According to rVV10, CoBr₃ (C2/m, #12) (with the lattice vectors of RhBr₃) has a lowest optical phonon at the zone centre (negative if imaginary) of 70.75 cm⁻¹.

At the DFT-r2SCAN level, LiPd2Cu9 (P-3m1) shows a lowest optical phonon at the zone centre (negative if imaginary) of 86.59 cm⁻¹.

According to DFT-PBEsol, chalcopyrite AgInS2 (I-42d) (+4.5% shear strain between [100] and [001]) has a lowest optical phonon at the zone centre (negative if imaginary) of 33.56 cm⁻¹.

According to DFT-r2SCAN, MgCd₂BeTe₄ (Pm, #6) has a lowest optical phonon at the zone centre (negative if imaginary) of 27.45 cm⁻¹, a mean electronic relative permittivity of 6.574 and a long-wavelength refractive index (mean over directions) of 2.564.

According to DFT-r2SCAN, ordered CuIn₀.₅Al₀.₅Te₂ (I4̄, #82) has a lowest optical phonon at the zone centre (negative if imaginary) of 55.79 cm⁻¹, a mean lattice thermal conductivity at 300 K of 7.628 W/(m K), a lattice thermal conductivity across the c axis at 300 K of 7.774 W/(m K), a lattice thermal conductivity along the c axis at 300 K of 7.336 W/(m K) and a mean lattice thermal conductivity at 300 K with a single isotope of each element of 7.750 W/(m K).

According to HSE12s, Nb₂Pd (Fmmm, #69) has a lowest optical phonon at the zone centre (negative if imaginary) of 81.07 cm⁻¹.

At the DFT-PBEsol level, YCuGe (P63mc) shows a lowest optical phonon at the zone centre (negative if imaginary) of 89.05 cm⁻¹.

At the rVV10 level, TiWS₂Te₂ (P6̄m2, #187) shows a lowest optical phonon at the zone centre (negative if imaginary) of 30.00 cm⁻¹.